Computed values

indium aluminum phosphide (InAlP₂) (P4̄m2), substitutional F on the P site | r²SCAN | number of unpaired electrons per defect of charge +2: 0.0 | number of unpaired electrons per defect of charge 0: 0.0 | number of unpaired electrons per defect of charge -1: 1 | number of unpaired electrons per defect of charge -2: 0.0 | m_loc(F), q = -1, PAW-sphere projection: 0.02 Bohr magnetons
gas-phase ion-pair formation e⁻ + MgCp(SiH3) → Mg(SiH3)⁺ + Cp⁻ + e⁻ | CCSD(T)//ωB97X-D3(BJ) (remark: not checked against measurements) | thermochemical reaction threshold ΔE(0 K): 8.39 eV
titanium aluminum nitride (TiAlN₂) (I4₁/amd), bound P–vacancy pair, with the vacancy on the N site, | r²SCAN (remark: not checked against measurements; the small cell strains the interstitial, raising its energy) | log10 of the vacancy-to-host-atom ratio at which half of the phosphorus is trapped at 100 °C: -85.9 | log10 of the vacancy-to-host-atom ratio at which half of the phosphorus is trapped at 400 °C: -47.6 | log10 of the vacancy-to-host-atom ratio at which half of the phosphorus is trapped at 800 °C: -29.7
α-Al2O3 (R-3c), Pb on Al's site, net spin 1 μB at charge 0 and 0 μB at charge -1 | HSE (remark: such barriers missed their lab check, and real ones can be far lower) | classical barrier for electron capture at charge state 0 (configuration-coordinate diagram): 1.07 eV | Marcus barrier for electron capture in charge state 0: 1.20 eV | classical hole trapping barrier from configuration-coordinate potential energy curves, defect charge -1 before capture: 2.33 eV | Marcus barrier height for hole trapping at the defect with charge -1: 1.72 eV
beta-Ga₂O₃ (010) (clean surface), As atom (in AsH2; bonded to 2 H, and to 2 Ga of the surface) of reacted AsH3 (split into AsH2 (on Ga) and H (on O)), θ = 0.73 nm⁻² | r2SCAN+rVV10 (remark: the surface is metastable, as it has a lower form; other products may be lower) | length of the shortest arsenic–hydrogen bond: 1.49 Å | longest As–H bond length: 1.50 Å | minimum adsorbate–substrate bond length d(As–Ga): 2.43 Å | d_max(As–Ga_surf): 2.47 Å | height z (z = 0 at the top heavy atom of the adsorbate-free surface): 1.7 Å
zirconium disilicide (Cmcm), S in an interstitial position, S at its most stable position, relative to S₂ gas | PBEsol on rescaled r2SCAN geometries (remark: not checked against measurements) | solution energy without ZPE correction: 2.29 eV | impurity solution energy after r2SCAN zero-point correction: 2.31 eV
aqueous cleavage of the Si-O bond of Si(CH3)3-OSi(OH)3 (a cluster model of a silylated oxide or low-k film) by two HF, 3 additional explicit water molecules, 1 M preassociated etchant, direct pathway without adduct formation | LC-ωPBE-D3(BJ)/SMD//B3LYP-D4 (remark: this method missed its lab check) | reactant-complex free energy at 25 °C, referenced to the free reactants: 22.8 kJ mol⁻¹
RuCp2 adsorbed on fluorinated monoclinic ZrO2(001), with 7.5 bridging F per nm², coverage 0.93 per nm², intact | rev-vdW-DF2//r2SCAN+rVV10 (remark: not checked against measurements) | adsorption energy, negative when adsorption is favourable: -0.57 eV
MnCl₂ surface with (101̄4) orientation, top Mn atom (originally bonded to 5 Cl) carrying 2 CNCH3, in-plane supercell area: 1.58 nm2 | r2SCAN+rVV10 (remark: a state may be metastable) | Bader charge of the Mn atom: 1.45 e | summed ligand Bader charge: 0.11 e | outward relaxation of the Mn atom: 0.32 Å | length of the shortest bond between Mn and a surface atom: 2.44 Å | number of bonds still linking the Mn atom to the surface: 4
pristine Si(001)(2×1), band of the wag of NH2 bonded to Ge (mixed with the Ge-N stretch of NH2 bonded to Ge; one mode per cell) at the reacting site after the step NH3(g) → NH2* + H* (at neighbouring atoms of two dimers in one row (bare Ge and bare Ge)), slab model with a cell area of 2.4 nm² | rev-vdW-DF2 (remark: not checked against measurements; the product may have lower forms) | IR intensity per cell with the field normal to the surface: 4.8 km/mol
Ti₃AlC(001)/a-HfO₂/Ti₃AlC(001) MIM structure, Ti atom (bonded to 2 C at 2.08 to 2.09 Å, 1 O at 2.08 Å and 2 Al at 2.86 to 2.91 Å; bonded to the added O; 2.1 Å into the electrode from the electrode's other outer plane) at interstitial O (4.0 Å into the electrode from the electrode's outer plane) in a stack | LAK ΔSCF on r2SCAN geometries (remark: atoms' shifts narrowly missed their lab check; one small model of the interface; the stack's own moments are left out) | Ti 2p3/2 core-electron binding energy (CEBE) from the Fermi level, with one-line calibration to experiment: 454.45 eV | Ti 2p core-level shift relative to the mean binding energy inside the defect-free electrode: 0.28 eV
barium-doped HfO₂ in the polar Pca2_1 phase, Ba on 6.25% of cation sites with compensating V_O on 3.12% of O sites, (111) epitaxial film, biaxial strain of 0%, alloy modelled by one Hf₃₀Ba₂O₆₂ SQS, spatially uniform switching by oxygen transit through the metal planes, via Pbcm | r²SCAN (remark: the same calculation in r2SCAN+rVV10 missed its lab check; real films switch at far lower fields) | homogeneous-switching coercive field from the path's steepest slope, forward: 20.5 MV/cm | intrinsic coercive field from max. dE/dP along the path, backward switching: 17.7 MV/cm